Calculations on the Σ11 (113)[1-10] symmetric tilt grain boundary in fcc Rh with LAK + Landauer transport (remark: the same calculation in r2SCAN missed its lab check) yield a specific resistance of 0.186 fΩ m², a mean electron reflection probability of 30.7 % and a Landauer conductance per area of 1.652 ×10¹⁵ S/m².